* CuCl(s) in F-43m, etch reaction CuCl(s) + HNMe2(g) → Cu(NMe2)(g) + HCl(g): rev-vdW-DF2//r2SCAN+rVV10 (remark: only r2SCAN+rVV10 has a lab check's verdict) overall reaction energy, normalized per atom removed 3.48 eV
* polar o-HfO2 with 12.5% of the cations replaced by Al and 3.12% of the O sites left vacant as compensation, clamped to the polar phase's (001) plane at +2% biaxial strain, in its own lowest orientation, one quasi-random Hf28Al4O62 cell: r2SCAN+rVV10 (remark: not checked against measurements; a more distorted form of the stress-free polar phase is lower; the best-oriented polar phase is strongly distorted) film energy relative to the polar orthorhombic phase (Pca2_1) film -19.1 meV per formula unit
* polar o-ZrO2 with 6.25% of the cations replaced by Sr and 3.12% of the O sites left vacant as compensation, (111) film at -2% biaxial strain, one quasi-random Zr30Sr2O62 cell, lowest unconstrained path found for polarization reversal in 32 formula units: LDA (remark: not checked against measurements; the path passes a structure below both polar states) ferroelectric switching barrier 27.3 meV per formula unit
* adsorbed Bi monomer on ML 1T-SnS2: r2SCAN+rVV10 (remark: may depend on the cell and k-mesh) nearest S neighbor distance at the minimum-energy binding site 2.67 Å, vertical adatom height in the most favourable adsorption site, referenced to the clean surface's outermost atom 0.85 Å, q_Bader at the most stable adsorption site 1.01 e, absolute value of the Hirshfeld-projected spin moment on the adatom, most stable site 0.00 μ_B
* Co_n (n = 4) on bare rutile-phase TiO2(110), unreacted with the surface: HSE06+D3(BJ)//r2SCAN+rVV10 (remark: the same calculation in r2SCAN+rVV10 missed its lab check; another search's cluster is lower in this method; the program warned about an electronic state; depends on the slab's thickness) relative energy of the upright or heaped isomer with respect to the flat-lying isomer 0.34 eV
* surface-hydroxylated m-ZrO2(-111) (4.5 OH_br/nm²), Cl atom (in Cl4Ta; bonded to Ta) of the adsorbed product of the step O-H* + TaCl5 → O-TaCl4* + HCl, coverage 0.75 per nm²: r2SCAN ΔSCF on r2SCAN+rVV10 geometries (remark: not checked against measurements; the product may have lower forms) Cl 2p3/2 chemical shift referenced to gas-phase TaCl5, mean of 5 Cl bonded to Ta -2.85 eV, initial-state term of the Cl 2p3/2 core-level binding-energy shift relative to Cl with an Ta neighbour in gaseous TaCl5, averaged over 5 such atoms -1.90 eV, final-state component of the Cl 2p3/2 core-level shift (CLS) vs. Cl bonded to Ta in gas-phase TaCl5, mean of 5 such atoms -0.95 eV
* Si-O bond breaking by HF(aq) in SiO2 modeled as a SiF3-OSi(OH)3 cluster, 1 further explicit water, etchant at 1 mol/L, associative path: ωB97M-V/SMD//B3LYP-D4 (remark: this method missed its lab check; a structure keeps a stray imaginary mode) second-intermediate free energy referenced to the free reactants (adduct, 25 °C) 23.5 kJ mol⁻¹
* Sc adatom on free-standing graphene with a F-passivated six-atom pore (one ring missing), one F on each of the 6 rim atoms: HSE06+rVV10 on r2SCAN+rVV10 geometries (remark: the same calculation in r2SCAN+rVV10 missed its lab check; a lower state that displaces an atom of the sheet isn't counted) E_bind at the most favourable binding site, free-atom reference, positive when bound 1.85 eV, energy at the most stable site relative to an adatom on the pristine sheet -0.65 eV
* In_1 on W(100): transition-state theory on r2SCAN+rVV10 (remark: this method missed its lab check on barriers; the program warned about an electronic state; the slab's magnetism may be an artefact) jump rate per path along the easiest diffusion direction at 25 °C 0.029 s⁻¹, jump rate per path along the easiest diffusion direction at 100 °C 20 s⁻¹, jump rate per path along the easiest diffusion direction at 250 °C 34000 s⁻¹, jump rate per path along the easiest diffusion direction at 400 °C 2.1e+06 s⁻¹
* hydroxylated α-cristobalite SiO2(101) (single silanols, 4.9 OH/nm²), reaction Sn-O-H* + ZnEt2 → Sn-O-ZnEt* + C2H6 (next cycle's ligand exchange; following O-H* + SnCl4 → O-SnCl3* + HCl and then O-SnCl3* + H2O → O-SnCl2(OH)* + HCl and then O-SnCl2(OH)* + H2O → O-SnCl(OH)2* + HCl and then O-SnCl(OH)2* + H2O → O-Sn(OH)3* + HCl; the grafted Sn is bonded to one O and one OH of the surface), 1.63 nm² cell: RPBE//r2SCAN+rVV10 (remark: r2SCAN+rVV10 missed its lab check on barriers; the starting surface has a lower form) activation energy from the adsorbed state 0.32 eV, transition-state energy relative to the separated reactants 0.81 eV, reverse barrier from the adsorbed products 1.59 eV, effective barrier with desorption included (largest climb from any state to a later one along the reaction path) 0.81 eV
* amorphous Ga2O3, Ga atom (neighbours O at 1.83, 1.92 and 1.96 Å; H at 1.51 Å; nearest metal Ga at 2.85 Å; 1.51 Å from the defect) at interstitial H (charge -1; as H on metal; nearest metals Ga at 1.5 Å, Ga at 2.4 Å, Ga at 3.1 Å, Ga at 3.2 Å and Ga at 3.3 Å): HSE06 on r2SCAN geometries (remark: such values missed their lab check; a learned potential made the glass; usually not the lowest form at this charge; the sign means little, as η is near 1) ⁷¹Ga NMR quadrupolar coupling parameter C_Q -39.7 MHz, quadrupolar asymmetry 0.98
* Co diffusion along the coincidence interface of Cu(111) with Al-terminated wurtzite AlN(0001), matched at 13:9 surface cells, rotated by 13.9°, AlN strained by -2.2% and -2.2%: PBEsol (remark: the same calculation in r2SCAN missed its lab check; an idealized interface) total activation energy for diffusion along [-101] 2.06 eV, total activation energy for diffusion along [1-21] 2.06 eV, activation energy in the easiest direction minus the bulk value -0.30 eV, segregation-corrected activation energy difference, Q_gb + E_seg − Q_bulk (easiest direction) -0.38 eV